Calculated properties

CoZnO3 [C2/c], 600 K | r2SCAN+U | cubic forces at classical thermal displacements percent of harmonic: 21 | four phonon percent of heat carrying phonons scattering: 11 | tunnelling percent of conductivity: 10
PbPdF4 [I4/mcm], electrons | HSE06 with spin–orbit coupling | Seebeck coefficient at 600 K (doping 1e+18 per cm³): -598 μV/K | Seebeck coefficient at 600 K (doping 1e+19 per cm³): -401 μV/K | Seebeck coefficient at 600 K (doping 1e+20 per cm³): -213 μV/K | Seebeck coefficient at 600 K (doping 1e+21 per cm³): -88 μV/K
CsCl-type CoSi | r²SCAN | mean phonon frequency (Co): 215 cm-1 | mean phonon frequency (Si): 311 cm-1
beta-PbO2 [P4_2/mnm], 300 K | r²SCAN | lattice thermal conductivity: 13 W/(m K) | isotopically pure lattice thermal conductivity: 13 W/(m K) | lattice thermal conductivity in 100 nm grains: 9.1 W/(m K) | lattice thermal diffusivity: 5.5 mm²/s | isochoric heat capacity: 2.40 MJ/(m³ K) | heat capacity weighted anharmonic linewidth percent of frequency: 1.9
Ga2MgSc2 [P4/mbm] | r²SCAN | highest mode slope: 5.4 cm-1/GPa | highest mode Gruneisen parameter: 1.55 | least Gruneisen parameter of modes from 50 cm-1: 0.4 | bulk modulus: 75 GPa
La2CuTiS5 [Cmc21] | r²SCAN | rms displacement along one axis at 0 K (La): 0.036 Å | rms displacement along one axis at 0 K (Cu): 0.049 Å | rms displacement along one axis at 0 K (Ti): 0.046 Å | rms displacement along one axis at 0 K (S): 0.050 Å
Zn2CdMgTe4 [I-42m], holes | r2SCAN with spin–orbit coupling | Seebeck coefficient at 900 K (doping 1e+18 per cm³): 642 μV/K | Seebeck coefficient at 900 K (doping 1e+19 per cm³): 444 μV/K | Seebeck coefficient at 900 K (doping 1e+20 per cm³): 253 μV/K | Seebeck coefficient at 900 K (doping 1e+21 per cm³): 102 μV/K
ZnMn3F8 [C222], at 300 K | r2SCAN+U | frequency below which heat is carried (50%): 51 cm-1 | frequency below which heat is carried (90%): 154 cm-1
AuPS4 [P-1], mobile electrons | HSE06 with spin–orbit coupling | Seebeck coefficient at 900 K (doping 1e+18 per cm³): -690 μV/K | Seebeck coefficient at 900 K (doping 1e+19 per cm³): -492 μV/K | Seebeck coefficient at 900 K (doping 1e+20 per cm³): -298 μV/K | Seebeck coefficient at 900 K (doping 1e+21 per cm³): -125 μV/K
C2H3CuN4S [P21/c], holes | HSE06 with spin–orbit coupling (remark: The holes are so heavy that they may hop rather than move in bands, which the calculation assumes) | Seebeck coefficient at 600 K (doping 1e+18 per cm³): 802 μV/K | Seebeck coefficient at 600 K (doping 1e+19 per cm³): 604 μV/K | Seebeck coefficient at 600 K (doping 1e+20 per cm³): 405 μV/K | Seebeck coefficient at 600 K (doping 1e+21 per cm³): 206 μV/K
GeSbSe [Pnna], 600 K | r2SCAN+rVV10 | lattice thermal conductivity within one 100 nm grain (a): 0.84 W/(m K) | lattice thermal conductivity within one 100 nm grain (b): 1.0 W/(m K) | lattice thermal conductivity within one 100 nm grain (c): 0.20 W/(m K)
BaS3 [P-42_1m] | r2SCAN+rVV10 | rms displacement along one axis at 298 K (Ba): 0.108 Å | rms displacement along one axis at 298 K (S): 0.108 Å
RePbO4Cl [Pmn2_1], holes | r2SCAN with spin–orbit coupling | highest power factor over relaxation time (300 K): 8.1 ×10¹⁰ W/(m K² s) | highest power factor over relaxation time (600 K): 12 ×10¹⁰ W/(m K² s) | highest power factor over relaxation time (900 K): 14 ×10¹⁰ W/(m K² s)
SbF5 [C2/c] | r2SCAN+rVV10 | calculated least direct gap with spin-orbit coupling: 4.92 eV
MgP2 [P4_32_12] | r²SCAN | nearest neighbours (P–P): 2.17 Å | nearest neighbours (Mg–P): 2.55 Å
CsNiC2N2Cl [I4/mmm] | r²SCAN | mean on site force constant (Cs): 19 N/m | mean on site force constant (Ni): 276 N/m | mean on site force constant (C): 731 N/m | mean on site force constant (N): 672 N/m | mean on site force constant (Cl): 44 N/m